Within DFT (r2SCAN), the (100) surface of Nb2N3 (P-4m2) is found to have an E_vac − EF of 3.45 eV.

Within DFT (r2SCAN), the (10-13) surface of Hf2BP (P63/mmc) is found to have an E_vac − EF of 4.39 eV.

the orthorhombic Al1 Mn1 Zr1(010) surface (Cmcm) was studied in DFT (r2SCAN), where its E_vac − EF equals 3.76 eV.

Within DFT (r2SCAN), the hexagonal Hf2 Sn1(21-30) surface (P6₃/mmc) is found to have an E_vac − EF of 3.98 eV.

The (001) surface of Cu3Al (Pmmn) was studied in DFT (r2SCAN), where its E_vac − EF equals 4.77 eV.

The (110) surface of Tm3Pd3Ga8 (Immm) was studied in DFT (r2SCAN), where its E_vac − EF equals 3.67 eV.

Within DFT (PBEsol), the cubic Ca1 Ge3 Rh1(211) surface (Pm-3n) is found to have an E_vac − EF of 3.95 eV.

the orthorhombic B3 Re1 Ti1(101) surface (Cmcm) was studied in DFT (PBEsol), where its E_vac − EF equals 4.61 eV.

Within DFT (r2SCAN), the (100) surface of Pt4Zn (I4/m) is found to have an E_vac − EF of 5.16 eV.

the orthorhombic Cu1 Ge1 Sr1(101) surface (Pnma) was studied in DFT (r2SCAN), where its E_vac − EF equals 2.20 eV.

Within DFT (r2SCAN), the (01-11) surface of Zr2Rh2N (P-3m1) is found to have an E_vac − EF of 3.34 eV.

Within DFT (r2SCAN), the orthorhombic Ca1 La1 Si2(001) surface (Pmmn) is found to have an E_vac − EF of 1.93 eV.